Compound  Space group  Case  Functional  Result
CsLiSO  P3m1  -  DFT (PBE)  average volume per atom 26.2 Å³/atom
TaW2PtSe8  P-6m2  -  PBE+D3(BJ)  volumetric mass density 9.345 g/cc; mean NN distance 2.555 Å; a-axis lattice constant 3.353 Å; length of lattice vector c 25.10 Å; average distance from the Pt site to its 6 nearest neighbors 2.543 Å
ordered Ge1.5Si0.5C  P3m1  -  DFT (r2SCAN)  a-axis lattice constant 3.646 Å; length of lattice vector c 8.691 Å; volumetric mass density 4.481 g/cc; mean NN distance 2.074 Å; shortest Si nearest-neighbour distance 2.308 Å; distance from silicon to the furthest atom in its first coordination sphere 2.353 Å
GePbC2  R3m  -  DFT (r2SCAN)  calculated energy band gap 0.00 eV
ZrV3Si8  Cm  -  DFT (PBE)  average DOS within approximately ±0.4 eV of the Fermi level 0.531 states/eV per atom
AlRu8W3  R3m  -  SevenNet-0 (machine-learned potential)  lowest q = 0 optical phonon frequency ν_opt (minus sign if imaginary) -73.66 1/cm
GaAl2B2N5  R3m  -2.4% uniaxial strain along [0001]  DFT (PBE)  a-axis lattice constant 2.953 Å; length of lattice vector c 35.20 Å; volumetric mass density 4.035 g/cc; mean NN distance 1.700 Å; shortest B nearest-neighbour distance 1.503 Å; distance from boron to the furthest atom in its first coordination sphere 1.508 Å
SnHfO3  Pm-3m  -  DFT (PBEsol)  hole eff. mass (directional harmonic avg.) 0.372 m0; Voigt–Reuss–Hill shear modulus 87.35 GPa; Young's modulus E in the Hill approximation 225.9 GPa; stiffness matrix element C11 360.1 GPa; stiffness matrix element C12 92.76 GPa